DFT results

Formula, System, Method, Remark, Result
vacuum-separated ZrO₂ (001) slab containing 6 cation planes and constructed from the non-centrosymmetric orthorhombic structure (space group Pca2_1), "polar axis along c, 1×2 supercell (53 Å²) with 2 OH⁻ adsorbed on the positive surface and 2 H⁺ on the negative surface, 2 La substituting for Zr and 1 oxygen vacancy, dopants in the outermost cation layer of the positive polar surface", r2SCAN+rVV10, not checked against measurements, "La dissolution energy from hexagonal-phase La₂O₃, with monoclinic ZrO₂ as by-product -0.744 eV per La"
vacuum-separated Hf₀.₅Zr₀.₅O₂ (010) slab containing 6 cation planes and constructed from the non-centrosymmetric orthorhombic structure (space group Pca2_1), "polar c axis, Hf/Zr ordered in alternate planes, 2 × 1 lateral cell, clean slab, 2 substitutional La at Hf sites with 1 vacant O site per 53 Å² cell, dopants in the middle of the slab", one-shot HSE06 on r2SCAN+rVV10 orbitals and geometries, not checked against measurements; the doped film is only metastable, "La dissolution energy from hexagonal-phase La₂O₃, with monoclinic HfO₂ as by-product 0.027 eV per La"
vacuum-separated HfO₂ (100) slab containing 6 cation planes and constructed from the non-centrosymmetric orthorhombic structure (space group Pca2_1), "polar axis c, 1×2 cell, bare, doped with 1 La for Hf and 1 F for O per 51 Å² cell, dopants in the middle layers", LDA on r2SCAN+rVV10 geometries, not checked against measurements, La solution energy with hexagonal La₂O₃ and HF as sources and monoclinic HfO₂ and H₂O as sinks -0.308 eV per La; absolute change in vacuum-level offset upon doping 0.11 eV